(101)-oriented LaMn2Si2 surface (space group I4/mmm), 7.5 Å thick film by DFT (PBE) -> mean nearest-neighbour (NN) spacing 2.471 Å, film thickness (nucleus to nucleus) 6.186 Å, minimum interatomic distance 2.297 Å
HfTaC2 (space group R-3m), (11-20) surface, 8.0 Å film by DFT (PBEsol) -> D(E) averaged from about 0.2 eV below to about 0.2 eV above E_F 0.280 states/eV per atom
In5GaTe3Se3 (space group Cm), sheet, 2 layers by PET-OMat-S+D3(BJ) (machine-learned potential) -> cleaving energy 0.31 J m⁻²
Cu2MnSn (space group Cmcm) by DFT (PBEsol) -> D(E) averaged from about 0.2 eV below to about 0.2 eV above E_F 0.499 states/eV per atom, near-E_F spin polarization -21.48 %, largest local spin magnetic moment μ_spin 3.219 μB [expt.: Cu2MnSn (Heusler, Fm-3m): ordered moment 4.1 μB (for Mn)]
MgSn4GeO6 (space group Pmm2) by rVV10 -> calculated band gap 0.61 eV
SnP3 (space group R-3m), neutral Sn-on-P antisite, 32-atom cell, P-rich by DFT-LDA -> formation enthalpy 0.66 eV
(001)-oriented tetragonal GeO2 surface, 4.4 Å thick film by DFT (PBE) -> ionization energy 6.94 eV
(100)-oriented MnCoB2 surface (space group Pmn21), 4.5 Å thick film by DFT (PBE) -> mean nearest-neighbour (NN) spacing 1.946 Å, film thickness (nucleus to nucleus) 3.085 Å, minimum interatomic distance 1.775 Å